According to AM05, MnNiO2 (P3m1) has an electronic DOS in a window of about ±0.4 eV centered on the Fermi energy of 0.842 states/eV per atom, a spin polarisation of the electronic states near the Fermi level of -21.30 % and a largest local magnetic moment (spin contribution) of 4.295 μB.